Computed values

Within r2SCAN+rVV10, the etch step (*O)3SiF + HF(g) + H2O(g) → (*O)2SiF2 + *OH + H2O(g) (HF breaking the Si-O back bond, with H2O as the proton's relay; biaxially strained by -2%) on α-cristobalite SiO2 cut along the (101) plane and hydroxylated to 4.9 Q³ Si–OH groups per nm² (1.57 nm² supercell) (remark: not checked against measurements) is found to have a co-adsorption energy of both molecules before reaction (negative if bound) of -1.35 eV, a reaction energy (from the separated reactants to the separated products) of 0.21 eV, a reaction energy (from the separated reactants to the separated products, at the best site found) of -0.49 eV and a reaction energy (from the separated reactants to the adsorbed products, before desorption) of -0.51 eV.
The etch step (*N)2(*NH)Si(OH) + HF(g) + NH3(g) → (*N)2SiF(OH)···*NH2 + NH3(g) (HF adding across the Si-N back bond (to *NH), with NH3 as the proton's relay) on β-Si3N4(0001) with 6.0 OH and 6.0 NH per nm² (1.50 nm² cell) was studied in rev-vdW-DF2//r2SCAN+rVV10 (remark: not checked against measurements; a proton is already shared or passed in the adsorbed state; the surface is metastable, as it has a lower form), where its co-adsorption energy of both molecules before reaction (negative if bound) equals -1.50 eV.
Within HSE06-D3(BJ)//r2SCAN+rVV10, the etch step (*Ge)GeF3 + HF(g) + HF(g) → *GeH + GeF4(g) + HF(g) (HF breaking the last Ge-Ge back bond, with a second HF as the proton's relay; once the site has reacted with 2 HF) on H-covered Ge(111) with one adatom bound to each topmost Ge (1.25 nm² supercell) (remark: not checked against measurements) is found to have a co-adsorption energy of both molecules before reaction (negative if bound) of -0.80 eV and a reaction energy (from the separated reactants to the separated products, at the best site found) of 0.24 eV.